DFT results

Ag substituting for Al at the Σ5 (310)[001] symmetric tilt grain boundary in L12 Al3Sc, 0.95 solute atoms per nm² / RPBE (remark: not checked against measurements) / ΔE_seg, most stable site, referenced to the like site in bulk Al3Sc (negative for binding): -0.43 eV